Simulation summary

Calculations on Pt(Au) in intermetallic Ti2VAu [P4/mmm] (1/8 substitution) with r²SCAN yield a substitution energy of -1.16 eV.

Calculations on Ni(Ge) in rutile GeO2 [P42/mnm] (1/16 substitution) with r²SCAN+rVV10 (remark: doubtful: it includes the strain energy of another functional's geometry) yield a substitution energy of 3.29 eV.

Calculations on Ge substituting for S in orthorhombic AgCNS [Pnnm] (1 in 8) with DFT-LDA (remark: doubtful: it includes the strain energy of another functional's geometry) yield a substitution energy of 1.94 eV.

Calculations on In substituting for Sc (site 2 of 2) in Sc2S3 [Fddd] (1 in 16) with r²SCAN+D3(BJ)-ATM yield a substitution energy of 4.10 eV.